Computed values

r2SCAN run on intermetallic CaCuIn (space group P-62m) finished: wavelength of the reflectance dip = 400 nm, reflectivity at the dip wavelength = 46 %
r2SCAN run on intermetallic Hf2IrPd (space group Fm-3m) finished: wavelength of the reflectance dip = 470 nm, reflectivity at the dip wavelength = 23 %